Computed values

[PBEsol on HSE06 geometries] zinc-blende SiC, substitutional silver impurity at the silicon site (Ag_Si), 3C polytype, charge -1, spin 1, about C3v symmetry, nucleus: Si with 4 C at 1.82 to 1.89 Å, 1.82 Å from the atom with the most spin, mean of 3 alike: integrated spin magnetization in the atom's Voronoi volume = 0.005 electrons
[DD-PBE0 on HSE06 geometries] monoclinic HfO2 (P21/c), Sc on Hf's site next to interstitial H, charge +1, spin 1/2, about C1 symmetry, nucleus: Sc with 7 O at 2.10 to 2.27 Å and 1 H at 2.27 Å, part of the defect, 2.27 Å from the atom with the most spin: integrated spin magnetization in the atom's Voronoi volume = -0.010 electrons